First-principles data

BLYP gives N substituting for C in LaMo2Si2C (P4/mmm) (25% N) a density of states N(E) averaged over approximately EF ± 0.4 eV of 0.553 states/eV per atom.
hybrid DFT (HSE06) gives a substitutional Pt impurity at the Cu site in trigonal Ag5Cu (P-3m1, no. 164) (substitution level 1/4) a density of states N(E) averaged over approximately EF ± 0.4 eV of 0.223 states/eV per atom.
r2SCAN+rVV10 gives neutral Mn on the Co site in tetragonal CoMn2V3 (P4/mmm, no. 123) (24-atom supercell) (remark: doubtful) a density of states N(E) averaged over approximately EF ± 0.4 eV of 0.767 states/eV per atom, a spin polarization ratio near the Fermi energy of 1.40 %, a M_tot per cell of 4.865 Bohr magnetons and a maximum atom-resolved spin moment of 2.536 Bohr magnetons.
DFT (r2SCAN) predicts that a neutral O interstitial in Co2PtNi (P4/mmm) (32-atom cell) has a density of states N(E) averaged over approximately EF ± 0.4 eV of 0.764 states/eV per atom, a spin polarization ratio near the Fermi energy of -66.35 %, a M_tot per cell of 42.02 Bohr magnetons and a maximum atom-resolved spin moment of 2.150 Bohr magnetons.
SOGGA predicts that a neutral Zr vacancy (site 1 of 3) in Zr5SnSb2 (C2/c) (32-atom cell) has a density of states N(E) averaged over approximately EF ± 0.4 eV of 0.793 states/eV per atom.
BLYP gives hexagonal B6Hf2Nb (P6/mmm, no. 191) a density of states N(E) averaged over approximately EF ± 0.4 eV of 0.246 states/eV per atom.
AM05 gives a substitutional La impurity at the Ba site in tetragonal AuBa2Sr (P4/mmm, no. 123) (substitution level 1/16) a density of states N(E) averaged over approximately EF ± 0.4 eV of 1.070 states/eV per atom.
vdW-DF2 predicts that orthorhombic Mg3OSi (Imma, no. 74) has a density of states N(E) averaged over approximately EF ± 0.4 eV of 0.112 states/eV per atom.
DFT (r2SCAN) predicts that a neutral vacancy on the La sublattice (next to 2 Sb and 4 Se) in tetragonal La2SbSe (P4/mmm, no. 123) (32-atom supercell) has a density of states N(E) averaged over approximately EF ± 0.4 eV of 0.363 states/eV per atom.
hybrid DFT (HSE06) predicts that a substitutional Ta impurity at the Nb site (site 3 of 5) in tetragonal Nb14SnV (P4/mmm, no. 123) (substitution level 1/28) has a density of states N(E) averaged over approximately EF ± 0.4 eV of 0.912 states/eV per atom.
r2SCAN+SOC gives a substitutional Sb impurity at the P site (8-fold site) in orthorhombic MgP3Rh4Y2 (C222, no. 21) (substitution level 1/9) a density of states N(E) averaged over approximately EF ± 0.4 eV of 0.431 states/eV per atom.
DFT (PBEsol) predicts that a neutral vacancy on the Co sublattice (next to 6 Co, 1 Mo and 5 W) in orthorhombic Co3MoW2 (Pmm2, no. 25) (36-atom supercell) has a density of states N(E) averaged over approximately EF ± 0.4 eV of 1.158 states/eV per atom.